## intermetallic HfTaFe2 (Fm-3m)
r2SCAN meta-GGA results
L*: 78
a* value: 1
b* (CIELAB color): 1
CIE 1976 a,b chroma: 1

## calcium platinum indium germanide Ca2Pt2In3Ge (Cm)
r2SCAN meta-GGA results
L*: 76
a* value: 3
b* (CIELAB color): 0.00
CIE 1976 a,b chroma: 3

## intermetallic VMnGa2 (P4/mmm)
r2SCAN meta-GGA results
L*: 77
a* value: -1
b* (CIELAB color): 4
CIE 1976 a,b chroma: 5

## silver rhodium telluride AgRh2Te4 (Fd-3m)
r²SCAN+rVV10 results
L*: 74
a* value: 1
b* (CIELAB color): 3
CIE 1976 a,b chroma: 3

## Ba2MgPt4Ge3 (P-4m2)
r2SCAN meta-GGA results
L*: 76
a* value: -6
b* (CIELAB color): 9
CIE 1976 a,b chroma: 11

## intermetallic La4YBi5 (I4/m)
r²SCAN+rVV10 results
L*: 69
a* value: 0.00
b* (CIELAB color): -1
CIE 1976 a,b chroma: 1

## intermetallic SrCu (Pnma)
r2SCAN meta-GGA results
L*: 83
a* value: -1
b* (CIELAB color): 13
CIE 1976 a,b chroma: 13

## manganese zinc carbide Mn3ZnC (Pm-3m)
r2SCAN meta-GGA results
L*: 75
a* value: -2
b* (CIELAB color): -4
CIE 1976 a,b chroma: 5

## Ta4GeC2S (P-6m2)
r2SCAN meta-GGA results
L*: 80
a* value: 3
b* (CIELAB color): 9
CIE 1976 a,b chroma: 10

## intermetallic NbVCrMn (F-43m)
r2SCAN meta-GGA results
L*: 80
a* value: 0.00
b* (CIELAB color): 0.00
CIE 1976 a,b chroma: 1

## B2 GdCd
r2SCAN meta-GGA results
L*: 78
a* value: 0.00
b* (CIELAB color): 11
CIE 1976 a,b chroma: 11

## Ba2GeN2 (Cmce)
r2SCAN meta-GGA results
L*: 56
a* value: -1
b* (CIELAB color): -4
CIE 1976 a,b chroma: 4

## Ti6FeRh (I4/mmm)
r2SCAN meta-GGA results
L*: 80
a* value: 1
b* (CIELAB color): 4
CIE 1976 a,b chroma: 4

## CaAu2Zn4 (P42/mnm)
r2SCAN meta-GGA results
L*: 84
a* value: 2
b* (CIELAB color): 1
CIE 1976 a,b chroma: 2

## Ti2MoZn (P4/mmm)
r2SCAN meta-GGA results
L*: 77
a* value: 1
b* (CIELAB color): -5
CIE 1976 a,b chroma: 5

## intermetallic Ca3Au4Sn4 (Immm)
r2SCAN meta-GGA results
L*: 79
a* value: 1
b* (CIELAB color): 0.00
CIE 1976 a,b chroma: 1

## scandium hafnium phosphide ScHfP2 (I41/amd)
r2SCAN meta-GGA results
L*: 64
a* value: -2
b* (CIELAB color): -4
CIE 1976 a,b chroma: 5

## intermetallic ZrTaGa (Fmmm)
r2SCAN meta-GGA results
L*: 76
a* value: 2
b* (CIELAB color): 0.00
CIE 1976 a,b chroma: 2

## Y4AlSe2S (P2/m)
r2SCAN meta-GGA results
L*: 68
a* value: 3
b* (CIELAB color): 5
CIE 1976 a,b chroma: 6

## intermetallic Sr2PdGa10 (I4/mmm)
r2SCAN meta-GGA results
L*: 81
a* value: -1
b* (CIELAB color): 0.00
CIE 1976 a,b chroma: 1

## intermetallic BaCuGa (P213)
r2SCAN meta-GGA results
L*: 80
a* value: -2
b* (CIELAB color): 2
CIE 1976 a,b chroma: 3

## Y2PtS (R-3m)
r2SCAN meta-GGA results
L*: 59
a* value: 10
b* (CIELAB color): 0.00
CIE 1976 a,b chroma: 10

## BaCuAuSn2 (I-4m2)
r2SCAN meta-GGA results
L*: 76
a* value: -3
b* (CIELAB color): -3
CIE 1976 a,b chroma: 4

## KHg2-type SrAl2
r2SCAN meta-GGA results
L*: 82
a* value: -2
b* (CIELAB color): 1
CIE 1976 a,b chroma: 2

## K2NiF4-type Ba2RuO4 (I4/mmm)
r2SCAN meta-GGA results
L*: 52
a* value: -7
b* (CIELAB color): 0.00
CIE 1976 a,b chroma: 7

## Rh4GeSi3 (Pm)
r2SCAN meta-GGA results
L*: 74
a* value: -1
b* (CIELAB color): -4
CIE 1976 a,b chroma: 4

## intermetallic BaSrPdAl (R3m)
r²SCAN+rVV10 results
L*: 82
a* value: -1
b* (CIELAB color): 7
CIE 1976 a,b chroma: 7

## lanthanum platinum silicide La2PtSi3 (Fmmm)
r2SCAN meta-GGA results
L*: 73
a* value: 1
b* (CIELAB color): 2
CIE 1976 a,b chroma: 2

## intermetallic Ca12Ag6Al (Im-3)
r2SCAN meta-GGA results
L*: 85
a* value: -1
b* (CIELAB color): 5
CIE 1976 a,b chroma: 5

## intermetallic Ni4Pt5Zn (P4/mmm)
r2SCAN meta-GGA results
L*: 84
a* value: 1
b* (CIELAB color): 1
CIE 1976 a,b chroma: 2

## Hf3Rh2Pd (P4/mmm)
r2SCAN meta-GGA results
L*: 74
a* value: 3
b* (CIELAB color): 26
CIE 1976 a,b chroma: 26

## ordered V3Ge0.5Si0.5 (Pm-3)
r2SCAN meta-GGA results
L*: 81
a* value: 1
b* (CIELAB color): 1
CIE 1976 a,b chroma: 1